[DFT (r2SCAN)] SiC (silicon carbide) (space group P6₃mc, hexagonal), C on Si's site at the C core of the basal 30° Shockley partial, 4H polytype, Burgers vector 1/3⟨1-100⟩, line along ⟨11-20⟩, glide plane (0001), core structure: glide set, with its core atoms paired along the line, one defect per 12.3 Å of line: shortest interatomic distance from C in the bulk crystal (charge state 0) = 1.67 Å, Löwdin atomic charge on C in the bulk (q = 0) = 0.11 e, relaxation volume Ω_rel in the bulk for charge state 0 = -9.8 Å^3
[DFT (r2SCAN)] GaP (space group F-43m), C on P's site at the Ga core of the 30° Shockley partial, Burgers vector 1/6⟨112⟩, line along ⟨110⟩, glide plane (111), core structure: glide set, with its core atoms paired along the line, one defect per 15.4 Å of line: nearest-neighbor distance of C at the dislocation core, charge state +1 = 1.94 Å, q_Löwdin(C) at the dislocation core, defect charge q = +1 = -0.78 e, distance from the dislocation core center to the most stable site, q = +1 = 3.0 Å, percentage excess in Voronoi volume, in the pristine core, at its preferred site in charge state +1 = -0.3 %